First-principles data

Crystal & Space group & Case & Functional & Remark & Result \\
\hline
wurtzite GaN & - & pair made of a Ca-for-Ga substitution and a Mn-for-Ga substitution, charge -1, spin 2, about Cs symmetry, nucleus: Mn with 4 N at 1.87 to 2.04 Å, part of the defect and with the most spin & r²SCAN on HSE06 geometries & not checked against measurements & manganese-55 quadrupolar coupling constant 39.2 MHz \\
rupture of the Si–O bond of Si(OSiH$_3$)$_2$F-OSiH$_3$ (a molecular model of SiO$_2$) on attack by acetic acid in water & - & explicit solvation by 3 further H2O, 1 mol dm⁻³ etchant, associative mechanism as an alternative to the lowest route found & ωB97M-V/SMD//B3LYP-D4 & this method missed its lab check & maximum Gibbs energy rise from the reactants or any minimum to a later transition state at 25 °C 76.3 kJ/mol \\
diamond cubic Si & - & pair made of Bi on a lattice site and Sb on a lattice site, total magnetization (μB): 1 for q = +1, 0 for q = 0 & HISS & it has rearranged away from the named sites; the pair isn't bound at some charges; from an extrapolated curve; such values missed their lab check & ΔE$_{rel}$ at q = 0, initial geometry q = +1 0.28 eV \\
Ge & Fd$\bar{3}$m & ordered alloy with Pb substituting for 1 of 16 Ge atoms, charge-neutral Ge$_{15}$Pb cell with F$\bar{4}$3m symmetry, sheared on the (111) plane in the [11$\bar{2}$] direction, remaining stresses relaxed to zero & r²SCAN & not checked against measurements; earlier instabilities weren't tested & theoretical shear strength at the first true-stress peak 5.10 GPa; engineering shear strain γ$_m$ corresponding to the stress maximum 28 %; change in ideal shear strength relative to the pure host -17.6 % \\
solid Mn(C4H11NO)(acac)2 (C4H11NO has SMILES CN(C)CCO) & - & molecular crystal, SG P$\bar{1}$, 2 f.u./primitive cell & rev-vdW-DF2 & - & mean bond length ⟨d(Mn–O)⟩ 2.145 Å; mean bond length ⟨d(Mn–N)⟩ 2.361 Å; min. intermol. O-H dist. 1.66 Å; min. intermol. C-H dist. 2.56 Å; shortest nonbonded O...O distance between molecules 2.63 Å; min. intermol. Mn-O dist. 4.00 Å \\
TaSi$_2$ & P6$_2$22 & V_Si–Cl complex, Cl coordinated by 5 Ta and 7 Si & r²SCAN & - & Cl vibrational energy ħω (lowest of three modes, frozen host lattice) 27 meV; Cl vibrational energy ħω (middle of three modes, frozen host lattice) 33 meV; ħω_max of the three Cl modes (fixed host) 33 meV \\
adsorbate-free Cu(111) & - & C atom (bonded to 3 H and C; one of 3 alike) of intact adsorbed tBuOH, coverage = 1.14/nm2 & r²SCAN ΔSCF on r²SCAN+rVV10 geometries & not checked against measurements & initial-state part of the C 1s shift (relative to C bonded to 3 H and C in gaseous tBuOH, after adding the adsorbate-free surface's work function) 1.22 eV \\
amorphous In-Ga-Zn-O (In:Ga:Zn = 3:1:1) & - & O atom (bonded to 2 In and 2 Ga; 1.59 Å from the defect) at an O vacancy (charge +2; the missing O was bonded to 2 In and 1 Ga; nearest metals Ga at 1.7 Å, In at 2.1 Å, In at 2.3 Å, In at 3.2 Å and Ga at 3.3 Å) & LAK on r²SCAN geometries & such values missed their lab check; a learned potential made the glass & ¹⁷O quadrupolar coupling constant C_Q -2.62 MHz \\
amorphous Ga$_2$O$_3$ (a-Ga$_2$O$_3$) & - & O atom (bonded to 4 Ga; 3.41 Å from the defect) at interstitial H (charge -1; as a hydroxyl; nearest metals Ga at 2.4 Å, Ga at 2.6 Å, Ga at 2.8 Å, Ga at 2.8 Å and Ga at 2.9 Å) & HSE06 on r²SCAN geometries & such values missed their lab check; a learned potential made the glass; metals trap two of the electrons & ¹⁷O quadrupolar coupling constant C_Q 2.32 MHz \\
wurtzite AlN & P6$_3$mc & pair made of a Ca-for-Al substitution and a N monovacancy, charge state -1, total spin 1/2, approximate point group C1 & HSE & - & integrated spin density summed over all Al sites 0.61 electrons; integrated spin density summed over all Ca sites 0.14 electrons; integrated spin density summed over all N sites 0.25 electrons \\
amorphous In2O3 & - & In atom (bonded to 4 O and 1 H; to 5 O without the defect; 2.04 Å from the defect) at an O vacancy holding two H (charge 0; as two H on metals; the missing O was bonded to 3 In; nearest metals In at 2.2 Å, In at 2.3 Å, In at 2.4 Å, In at 3.2 Å and In at 3.2 Å) & r²SCAN & such values missed their lab check, which had only other elements; a learned potential made the glass & QCC C_Q for In-115 -261 MHz; electric field gradient asymmetry parameter 0.10 \\
hydroxylated m-HfO$_2$($\bar{1}$11) with 2.3 terminal and 2.3 bridging OH groups per nm² & - & band of the rock of CH2 bonded to C and Ga (3 modes per cell) at the reacting site after the step O-H* + GaEt3 → O-GaEt2* + C2H6, slab model with a cell area of 1.3 nm² & r²SCAN+rVV10 & the product may have lower forms & portion of the band attributable to the stated motion 45 % \\
Ta$_2$AlC & P6$_3$/mmc & vacancy-mediated migration of Be, substituting for Al, as a complex with a vacant Al site & RPBE on r²SCAN geometries & the same calculation in r2SCAN missed its lab check & diffusion activation energy at constant vacancy concentration 0.72 eV \\
a-InZnO (In:Zn = 2:1) & - & O atom (bonded to 4 In; 3.91 Å from the defect) at an O vacancy (charge 0; the missing O was bonded to 1 In and 2 Zn; nearest metals Zn at 1.7 Å, In at 1.8 Å, Zn at 2.4 Å, In at 3.5 Å and In at 3.5 Å) & LAK on r²SCAN geometries & such values missed their lab check; a learned potential made the glass; includes a lasting rearrangement of the glass; the sign means little, as η is near 1 & ¹⁷O quadrupolar coupling constant C_Q 2.31 MHz \\
rhombohedral LaAlO$_3$ & R$\bar{3}$c & pair made of a Mg-for-Al substitution and an O monovacancy, ground-state structure at each charge state q & r²SCAN & not checked against measurements & donor level (+1/0) above E$_v$ 2.85 eV \\
4H-SiC(0001), with one H on each top Si atom & - & band of the antisymmetric Hf-N stretch of N bonded to two C and Hf (mixed with the rock of CH3 bonded to N; symmetric N-C stretch of CH3 bonded to N; 2 modes per cell) at the reacting site after the step Si-H* + Hf(NMe2)4 → Si-Hf(NMe2)3* + HNMe2, 1.0 nm² cell & rev-vdW-DF2 & the product may have lower forms & mean internuclear distance r of the bonds taking part in the stretch 2.030 Å \\
the gas-phase ion-pair formation e⁻ + PtHMe(cod) → PtH(cod)⁺ + CH3⁻ + e⁻ & - & cod: 1,5-cyclooctadiene & PBE0-D3(BJ)//ωB97X-D3(BJ) & not checked against measurements & thermodynamic energy threshold E$_{thr}$ at 0 K 9.16 eV \\
aqueous cleavage of the Si-O bond of Si(OSiH3)2(O⁻)-OSiH3 (a cluster model of SiO2 in an alkali) by water & - & associative pathway in pure water, 3 extra explicit H2O & ωB97M-V/SMD//B3LYP-D4 & this method missed its lab check & ΔG(separated reactants → reactant complex) at 25 °C -19.2 kJ/mol; relative Gibbs energy of TS1 (Si-O bond forming and H transfer, 25 °C, separated reactants taken as zero) 49.4 kJ/mol; Gibbs energy of the addition intermediate at 25 °C measured from the isolated reactants 4.7 kJ/mol; G(TS2) − G(separated reactants) for the Si–O bond-breaking step at 25 °C 33.4 kJ/mol; Gibbs free energy of the product complex relative to the separated reactants at 25 °C -6.7 kJ/mol \\
IrO$_2$ & P4$_2$/mnm & vacancy-mediated migration of Pd, Ir sublattice, paired with V_Ir, rich limits at the elemental references or the onset of spontaneous vacancy formation, other compounds not considered & r²SCAN & this method missed its lab check; a structure wasn't relaxed in its final electronic state; diffusion in real samples may be far faster & diffusion activation energy at the equilibrium vacancy concentration under Ir-rich conditions 8.38 eV; diffusion activation energy at the equilibrium vacancy concentration under O-rich conditions 5.53 eV \\
cubic SrTiO$_3$ (Pm-3m) with Nb/(Nb+Ti) = 3.7% (6.2×10²⁰ cm⁻³) & - & periodic neutral impurities, r2SCAN lattice of the undoped host, spin-orbit coupling neglected & r²SCAN & the same calculation in HSE06 missed its lab check; forms that distort the whole host were lower & height of the Fermi level above the valence band top 2.445 eV; optical effective mass of the conduction electrons 0.701 m0; intraband plasma frequency 1.11 eV \\
Si2N2O & Cmc21 & Bi on Si's site, net spin 1 μB at charge 0 and 0 μB at charge -1 & HISS + one-dimensional multiphonon theory with HSE06 coupling & other routes probably dominate; depends on where the coupling is taken; such values missed their lab check badly, and real capture can be far faster & hole capture cross-section σ$_p$ at 300 K via direct multiphonon emission, defect charge q = -1 before capture 3.4e-19 cm² \\
Al2SiO5 on GaN(0001) & - & Ga dangling bond (backed by three N) (charge 0; spin moment 1 μB; 0.8 Å into the GaN from the interface at the Ga face (0001) of GaN; nearest its centre are Ga at 0.0 Å, N at 2.0 Å and N at 2.0 Å) in a stack & PBEsol on HSE06 geometries & atoms' shifts narrowly missed their lab check; one small model of the interface & defect-induced initial-state Ga 2p binding-energy shift averaged over 2 atoms 3.2 Å from the defect center (higher-valued of 2 site types at that distance) 0.03 eV; defect-induced ΔE$_B$(Ga 2p) (initial state, averaged over 2 atoms 3.3 Å from the defect center, lower of 2 distinct values there) -0.04 eV; defect-induced initial-state Ga 2p binding-energy shift averaged over 2 atoms 3.3 Å from the defect center (higher-valued of 2 site types at that distance) 0.07 eV; initial-state N 1s XPS shift produced by the defect at a single atomic site 3.3 Å from its center 0.01 eV; change in O 1s binding energy on introducing the defect (initial-state model, single atom, lower in value of 2 kinds of site 3.6 Å from the defect centre) 0.01 eV; defect-induced chemical shift of the oxygen 1s binding energy (initial state, one atom, higher-valued of 2 environments at 3.6 Å from the defect centre) 0.13 eV \\
a-InGaO (In:Ga = 2:1) & - & O atom (bonded to 3 In and 1 Ga at 1.96 to 2.32 Å), pristine, quenched model 7 & LAK on r²SCAN geometries & such values missed their lab check; a learned potential made the glass & ¹⁷O quadrupolar coupling constant C_Q -2.66 MHz \\
Al$_2$O$_3$ film on the Al$_{0.25}$Ga$_{0.75}$N(0001) substrate & - & Al atom (bonded to 4 O at 1.77 to 1.90 Å and 1 F at 1.96 Å; bonded to the added F; 1.8 Å into the amorphous Al2O3 from the interface at the Ga face (0001) of Al0.25Ga0.75N) at a Ga dangling bond (backed by three N) with added F (charge 0; 0.2 Å into the Al0.25Ga0.75N from the interface at the Ga face (0001) of Al0.25Ga0.75N) in a stack & HSE06 ΔSCF & atoms' shifts narrowly missed their lab check; one small model of the interface; the glass has partly ordered; the frozen core made Al's shifts 12% off in test molecules; includes this model's interface dipole & ΔE$_B$(Al 2p) with respect to the mean E$_B$ inside the Al$_{0.25}$Ga$_{0.75}$N without the defect 1.22 eV \\